First-principles data

At the HSE06 hybrid DFT level, a K substitutional on Ga (K_Ga) in beta-gallium oxide (Ga site with O coordination number 6 and average bond distance 2.00 Å, supercell moment 0 μB for charge 0, 1 μB for charge -1) (remark: a lower electronic state was found; one charge is never the lowest (negative U); the host also self-traps holes; from an extrapolated curve; such barriers missed their lab check, and real ones can be far lower) shows a Marcus barrier for hole capture in charge state -1 of 0.22 eV.
At the r2SCAN meta-GGA level, P on Si's site next to interstitial H in alpha-quartz SiO2 (P3221) (net spin 1 μB at charge +1 and 0 μB at charge 0, in a metastable form at charge +1) (remark: one charge is never the lowest (negative U); other motions may carry the capture; one vibration describes it poorly; from an extrapolated curve; such barriers missed their lab check, and real ones can be far lower) shows a non-radiative electron-capture barrier by Marcus theory, starting from charge state +1 of 0.26 eV.
According to HISS, a Te substitutional on O (Te_O) in cubic indium oxide (total magnetic moment 1 μB for q = +3 and 0 μB for q = +2, metastable configuration at q = +2) (remark: it has rearranged away from the named sites; one charge is never the lowest (negative U); the host also self-traps holes; such barriers missed their lab check, and real ones can be far lower) has a Marcus barrier for hole capture in charge state +2 of 0.16 eV.
According to r2SCAN meta-GGA, a N vacancy next to an Al substitutional on Si (V_N–Al_Si) in beta-silicon nitride (N site with Si coordination number 3 and average bond distance 1.73 Å, supercell moment 0 μB for charge 0, 1 μB for charge -1) (remark: such barriers missed their lab check, and real ones can be far lower) has a non-radiative electron-capture barrier by Marcus theory, starting from charge state 0 of 0.26 eV, an E_b,p (classical, CC diagram, q = -1 before capture) of 1.36 eV and a Marcus barrier for hole capture in charge state -1 of 0.83 eV.
At the r2SCAN meta-GGA level, N on O's site next to a vacancy of O in monoclinic HfO2 (P21/c) (on the O site with 4 Hf neighbours at a mean 2.20 Å and the O site with 4 Hf neighbours at a mean 2.20 Å, net spin 0 μB at charge -1 and 1 μB at charge -2, in a metastable form at charge -2) (remark: the pair isn't bound at some charges; one charge would lose its carrier to a band; from an extrapolated curve; such barriers missed their lab check, and real ones can be far lower) shows a non-radiative electron-capture barrier by Marcus theory, starting from charge state -1 of 0.27 eV.
At the HSE06 hybrid DFT level, interstitial C in zinc-blende GaAs (F-43m) (net spin 2 μB at charge 0 and 1 μB at charge -1) (remark: the spin is unsure; other motions may carry the capture; one vibration describes it poorly; such barriers missed their lab check, and real ones can be far lower) shows a Marcus barrier for hole capture in charge state -1 of 0.19 eV.
At the HSE06 hybrid DFT level, a vacancy of Al in zinc-blende AlAs (F-43m) (net spin 2 μB at charge -1 and 1 μB at charge -2) (remark: the spin is unsure; the carrier changes its orbital on the way; such barriers missed their lab check, and real ones can be far lower) shows a non-radiative electron-capture barrier by Marcus theory, starting from charge state -1 of 0.52 eV and a Marcus barrier for hole capture in charge state -2 of 0.51 eV.
At the HISS level, a Sn substitutional on P (Sn_P) in zincblende gallium phosphide (spin-polarized, total moment 2 μB at charge state +1 and 1 μB at charge state 0) (remark: the spin is unsure; such barriers missed their lab check, and real ones can be far lower) shows a Marcus barrier for hole capture in charge state 0 of 0.00 eV.
At the HISS level, a vacancy of Ga in zinc-blende GaSb (F-43m) (net spin 2 μB at charge -1 and 1 μB at charge -2) (remark: the spin is unsure; such barriers missed their lab check, and real ones can be far lower) shows a non-radiative electron-capture barrier by Marcus theory, starting from charge state -1 of 0.71 eV and a Marcus barrier for hole capture in charge state -2 of 0.17 eV.
At the r2SCAN meta-GGA level, Zn on Ga's site next to a vacancy of Ga in InGaZnO4 (P2/m) (with its cations ordered, net spin 2 μB at charge 0 and 1 μB at charge -1) (remark: the carrier changes its orbital on the way; such barriers missed their lab check, and real ones can be far lower) shows a non-radiative electron-capture barrier by Marcus theory, starting from charge state 0 of 0.00 eV, an E_b,p (classical, CC diagram, q = -1 before capture) of 0.00 eV and a Marcus barrier for hole capture in charge state -1 of 0.02 eV.
At the DD-r2SCAN level, a Ta substitutional on Cd (Ta_Cd) in zincblende cadmium telluride (F-43m) (spin-polarized, total moment 0 μB at charge state +3 and 1 μB at charge state +2) (remark: such barriers missed their lab check, and real ones can be far lower) shows a non-radiative electron-capture barrier by Marcus theory, starting from charge state +3 of 1.31 eV, an E_b,p (classical, CC diagram, q = +2 before capture) of 0.00 eV and a Marcus barrier for hole capture in charge state +2 of 0.00 eV.
According to HISS, an Ir substitutional on Zn (Ir_Zn) in wurtzite zinc oxide (spin-polarized, total moment 0 μB at charge state +3 and 1 μB at charge state +2) (remark: the carrier changes its orbital on the way; such barriers missed their lab check, and real ones can be far lower) has a non-radiative electron-capture barrier by Marcus theory, starting from charge state +3 of 0.27 eV, an E_b,p (classical, CC diagram, q = +2 before capture) of 0.01 eV and a Marcus barrier for hole capture in charge state +2 of 0.01 eV.
At the r2SCAN meta-GGA level, an Au substitutional on Si (Au_Si) in zincblende Si0.5Ge0.5 (chemically ordered alloy, total spin moment of 1 μ_B in the 0 charge state and 0 μ_B in the -1 charge state) (remark: the spin is unsure; such barriers missed their lab check, and real ones can be far lower) shows a non-radiative electron-capture barrier by Marcus theory, starting from charge state 0 of 0.52 eV.